Calculated properties

Formula	Symmetry	Case	Functional	Remark	Result	experiment
AgTaO3	R-3c	Zr dopant on a Ta site, 1-in-8 replacement	DD-PBE0	-	calculated energy gap between occupied and unoccupied states 0.000 eV; maximum spin magnetic moment on a single atom 0.063 μ_B	-
CaAuAs	P63mc	neutral Au-site vacancy, supercell of 24 atoms	LDA	-	calculated energy gap between occupied and unoccupied states 0.000 eV	-
Mg3Sc2SiO8	Cm	Cu dopant on a Mg site (site 1 of 3), 1-in-6 replacement	PBEsol	-	calculated energy gap between occupied and unoccupied states 0.472 eV	-
HfZr2TiS8	P1	Br dopant on a S site (site 8 of 8), 1-in-16 replacement	HSE06+D3(BJ)	-	calculated energy gap between occupied and unoccupied states 0.000 eV	-
Li4SeO5	C2/c	vanadium dopant on a Se site, 1-in-4 replacement	DD-RSH-CAM	-	calculated energy gap between occupied and unoccupied states 4.540 eV; net μ_spin per cell 1 μ_B; maximum spin magnetic moment on a single atom 0.702 μ_B	-
Sr2Sb2O7	Imma	neutral Sb-site vacancy (site 1 of 2), supercell of 44 atoms	GAM	-	calculated energy gap between occupied and unoccupied states 0.000 eV	-
Ge7S3SeTe3	P1	neutral Se-on-S antisite defect (site 2 of 3), supercell of 70 atoms	PBEsol	-	calculated energy gap between occupied and unoccupied states 0.068 eV	-
MgLaCuP2	P3m1	Sb dopant on a Mg site, 1-in-6 replacement	PBEsol	-	calculated energy gap between occupied and unoccupied states 0.000 eV	-
Hg3Zn2SeTe4	Imm2	-	PBEsol+D3(BJ)	-	calculated energy gap between occupied and unoccupied states 0.048 eV	-
CdZn2O3	Pm	neutral Cd-site vacancy (site 1 of 2), supercell of 24 atoms	DSH	-	calculated energy gap between occupied and unoccupied states 1.579 eV; net μ_spin per cell 2 μ_B; maximum spin magnetic moment on a single atom 0.683 μ_B	-
RuSe2	C2/m	-	HSE06+D3(BJ)	-	calculated energy gap between occupied and unoccupied states 0.139 eV; calculated largest energy gap near the Fermi level 0.545 eV	RuSe2 (pyrite, Pa-3): optical gap 1.0 eV (polycrystal)
InGa4AlSb6	P2	neutral In self-interstitial, supercell of 24 atoms	PBEsol	-	calculated energy gap between occupied and unoccupied states 0.000 eV	-
VMoF6	R-3	neutral vanadium-site vacancy, supercell of 32 atoms	PBEsol+U	-	calculated energy gap between occupied and unoccupied states 0.000 eV	-
Mg3CdZn3O7	Cm	neutral Mg-site vacancy (site 1 of 3), supercell of 28 atoms	HSEsol	-	calculated energy gap between occupied and unoccupied states 0.884 eV; maximum spin magnetic moment on a single atom 0.452 μ_B	-
ZrTiSe2Te2	-	neutral Ti-on-Te antisite defect in a sheet, supercell of 36 atoms	HSE12	-	calculated energy gap between occupied and unoccupied states 0.334 eV	-
MgGeP2	I-42d	As substituting for Mg, 1 in 8	HSE06	-	calculated energy gap between occupied and unoccupied states 0.000 eV	-
Ca3Cu2Zn2P4	P-3m1	neutral P-site vacancy (3-fold site), supercell of 33 atoms	vdW-DF3-opt2	-	calculated energy gap between occupied and unoccupied states 0.000 eV	-
SnSiGe2	Pmc21	-	vdW-DF3-opt1	-	calculated energy gap between occupied and unoccupied states 0.096 eV	-
K4MnBr6	R-3c	neutral Mn-on-Br antisite defect, supercell of 44 atoms	PBE0	-	calculated energy gap between occupied and unoccupied states 2.051 eV; net μ_spin per cell 24 μ_B; maximum spin magnetic moment on a single atom 4.574 μ_B	-
Na3PuO4	Fmmm	-	SCAN+rVV10	-	calculated energy gap between occupied and unoccupied states 0.000 eV	-
Mg3Cd2Zn3S8	Pm	Ga substituting for Mg (site 3 of 3), 1 in 6	r2SCAN0	-	calculated energy gap between occupied and unoccupied states 0.000 eV	-
InGaZnO4	R3m	Ir dopant on an In site, 1-in-7 replacement	DSH	-	calculated energy gap between occupied and unoccupied states 2.916 eV	-
KCuS	P63/mmc	Ag dopant on a K site, 1-in-8 replacement	PBEsol+D3(BJ)	-	calculated energy gap between occupied and unoccupied states 0.051 eV	-
SnGe2Se2Te	P3m1	Bi dopant on a Ge site (site 3 of 4), 25% Bi-doped	BEEF-vdW	-	calculated energy gap between occupied and unoccupied states 0.000 eV	-
Ga8PAs7	R3	Te dopant on an As site (site 1 of 3), 1-in-14 replacement	HSE06	-	calculated energy gap between occupied and unoccupied states 0.000 eV	-
Ga7P2As3Sb2	P1	neutral As-site vacancy (site 3 of 3), supercell of 28 atoms	HSE06	-	calculated energy gap between occupied and unoccupied states 0.000 eV	-
Hg4SSe3	Pmm2	neutral Se-on-S antisite defect, supercell of 32 atoms	MS0	-	calculated energy gap between occupied and unoccupied states 0.000 eV	-
CsAgSnCl6	P312	neutral Cu in an interstitial position, supercell of 27 atoms	revM11	-	calculated energy gap between occupied and unoccupied states 6.094 eV; net μ_spin per cell 1 μ_B; maximum spin magnetic moment on a single atom 0.258 μ_B	-
InGeTe	R-3m	Sn dopant on an In site, 1-in-8 replacement	HSE06+D3(BJ)	-	calculated energy gap between occupied and unoccupied states 0.000 eV	-
Sr4RuGaO8	Cmmm	-	HSE06	not the ground state	calculated energy gap between occupied and unoccupied states 2.251 eV; maximum spin magnetic moment on a single atom 1.794 μ_B	-
In6AlP6Sb	R3m	neutral P-site vacancy (site 3 of 6), supercell of 42 atoms	HSE06	-	calculated energy gap between occupied and unoccupied states 0.000 eV	-
Bi2O2Te	I4/mmm	-	r2SCAN+rVV10	-	calculated energy gap between occupied and unoccupied states 0.158 eV	-